Simulation summary

According to r²SCAN+rVV10, Ba3S5Sn (I4/mcm) has an energy above the convex hull of 22 meV per atom, a cohesion energy of 4.69 eV atom⁻¹, a density of 4.51 g/cm^3 and a formation energy with SOC of -1.851 eV atom⁻¹.